compound & symmetry & system & functional & remark & result \\
\hline
zinc oxide (ZnO) & - & rhodium substitutional on zinc ($\mathrm{Rh_{Zn}}$), neutral defect with 3 unpaired electrons, concentration 1 × 10²⁰ cm⁻³ & PBEsol (partly with r²SCAN force constants) + T-matrix and Boltzmann transport & the same calculation in r2SCAN missed its lab check; leaves out scattering by the defect's spin or reorientation & mean phonon scattering rate at 1.5 THz due solely to defect-induced IFC changes 170 ns⁻¹; mean phonon scattering rate at 2 THz due solely to defect-induced IFC changes 51 ns⁻¹; mean phonon scattering rate at 3 THz due solely to defect-induced IFC changes 41 ns⁻¹; mean phonon scattering rate at 4 THz due solely to defect-induced IFC changes 41 ns⁻¹ \\
beta-Si3N4 & P63/m & interstitial Au, charge +1, no free-carrier scattering, 1e20 defects/cm³ & PBEsol (partly with r²SCAN force constants) + T-matrix and Boltzmann transport & the same calculation in r2SCAN missed its lab check on dopants that give free carriers; the defect's scattering is probably a little low; this method makes the pure crystal's conductivity far too high & mean phonon scattering rate at 2 THz due solely to defect-induced IFC changes 0.78 ns⁻¹; mean phonon scattering rate at 3 THz due solely to defect-induced IFC changes 11 ns⁻¹; mean phonon scattering rate at 4 THz due solely to defect-induced IFC changes 6.8 ns⁻¹; mean phonon scattering rate at 6 THz due solely to defect-induced IFC changes 19 ns⁻¹; mean phonon scattering rate at 8 THz due solely to defect-induced IFC changes 21 ns⁻¹; mean phonon scattering rate at 12 THz due solely to defect-induced IFC changes 41 ns⁻¹ \\
diamond (carbon) & - & sodium interstitial defect ($\mathrm{Na_{i}}$), charge -1, defect conc. 1E20 cm-3, w/o free-carrier scattering & PBEsol (partly with r²SCAN force constants) + T-matrix and Boltzmann transport & the same calculation in r2SCAN missed its lab check on dopants that give free carriers; from a small supercell, whose images affect the defect strongly & mean phonon scattering rate at 4 THz due solely to defect-induced IFC changes 1.8 ns⁻¹; mean phonon scattering rate at 6 THz due solely to defect-induced IFC changes 12 ns⁻¹; mean phonon scattering rate at 8 THz due solely to defect-induced IFC changes 56 ns⁻¹; mean phonon scattering rate at 12 THz due solely to defect-induced IFC changes 270 ns⁻¹; mean phonon scattering rate at 16 THz due solely to defect-induced IFC changes 230 ns⁻¹; mean phonon scattering rate at 24 THz due solely to defect-induced IFC changes 220 ns⁻¹ \\
diamond cubic Si & Fd-3m & I on Si's site, charge +2, 1 unpaired electron, no free-carrier scattering, 1e20 defects/cm³ & HSE06 (partly with r²SCAN force constants) + T-matrix and Boltzmann transport & the same calculation in r2SCAN missed its lab check on dopants that give free carriers; leaves out scattering by the defect's spin or reorientation; from a small supercell, whose images affect the defect strongly & mean phonon scattering rate at 1 THz due solely to defect-induced IFC changes 0.49 ns⁻¹; mean phonon scattering rate at 1.5 THz due solely to defect-induced IFC changes 2.9 ns⁻¹; mean phonon scattering rate at 2 THz due solely to defect-induced IFC changes 12 ns⁻¹; mean phonon scattering rate at 3 THz due solely to defect-induced IFC changes 250 ns⁻¹; mean phonon scattering rate at 4 THz due solely to defect-induced IFC changes 150 ns⁻¹; mean phonon scattering rate at 6 THz due solely to defect-induced IFC changes 120 ns⁻¹ \\
3C-silicon carbide & F$\bar{4}$3m, no. 216 & phosphorus interstitial defect ($\mathrm{P_{i}}$), charge +1, defect conc. 1E20 cm-3, w/o free-carrier scattering & PBEsol (partly with r²SCAN force constants) + T-matrix and Boltzmann transport & the same calculation in r2SCAN missed its lab check on dopants that give free carriers; the defect's scattering is probably a little low; from a small supercell, whose images affect the defect strongly & mean phonon scattering rate at 2 THz due solely to defect-induced IFC changes 0.72 ns⁻¹; mean phonon scattering rate at 3 THz due solely to defect-induced IFC changes 4.9 ns⁻¹; mean phonon scattering rate at 4 THz due solely to defect-induced IFC changes 26 ns⁻¹; mean phonon scattering rate at 6 THz due solely to defect-induced IFC changes 250 ns⁻¹; mean phonon scattering rate at 8 THz due solely to defect-induced IFC changes 190 ns⁻¹; mean phonon scattering rate at 12 THz due solely to defect-induced IFC changes 140 ns⁻¹ \\
magnesium oxide (MgO) & - & phosphorus interstitial defect ($\mathrm{P_{i}}$), charge -1, defect conc. 1E20 cm-3, w/o free-carrier scattering & r²SCAN + T-matrix and Boltzmann transport & this method missed its lab check on dopants that give free carriers; the defect's scattering is probably a little low & mean phonon scattering rate at 2 THz due solely to defect-induced IFC changes 17 ns⁻¹; mean phonon scattering rate at 3 THz due solely to defect-induced IFC changes 150 ns⁻¹; mean phonon scattering rate at 4 THz due solely to defect-induced IFC changes 430 ns⁻¹; mean phonon scattering rate at 6 THz due solely to defect-induced IFC changes 450 ns⁻¹; mean phonon scattering rate at 8 THz due solely to defect-induced IFC changes 240 ns⁻¹; mean phonon scattering rate at 12 THz due solely to defect-induced IFC changes 330 ns⁻¹ \\
indium gallium zinc oxide (ZnInGaO$_{4}$) & R3m, no. 160 & tin substitutional on zinc ($\mathrm{Sn_{Zn}}$), ordered host, 1×10²⁰ defects per cm³ in charge state +2, excluding free-carrier scattering & HSE06 (partly with r²SCAN force constants) + T-matrix and Boltzmann transport & the same calculation in r2SCAN missed its lab check on dopants that give free carriers; the defect's scattering is probably a little low; the real, disordered material conducts heat much less well & mean phonon scattering rate at 0.5 THz due solely to defect-induced IFC changes 0.0077 ns⁻¹; mean phonon scattering rate at 1 THz due solely to defect-induced IFC changes 0.16 ns⁻¹ \\
indium arsenide (InAs) & - & manganese substitutional on indium ($\mathrm{Mn_{In}}$), charge state -1, 5 unpaired electrons, free-carrier scattering neglected, defect concentration 1 × 10²⁰ cm⁻³ & r²SCAN + T-matrix and Boltzmann transport & this method missed its lab check on dopants that give free carriers; the defect's scattering is probably a little low; leaves out scattering by the defect's spin or reorientation; the change in the bonds probably reaches beyond the atoms calculated; the host's gap nearly or wholly closes in this functional & mean phonon scattering rate at 0.5 THz due solely to defect-induced IFC changes 0.043 ns⁻¹; mean phonon scattering rate at 1 THz due solely to defect-induced IFC changes 1.4 ns⁻¹; mean phonon scattering rate at 1.5 THz due solely to defect-induced IFC changes 14 ns⁻¹; mean phonon scattering rate at 2 THz due solely to defect-induced IFC changes 14 ns⁻¹ \\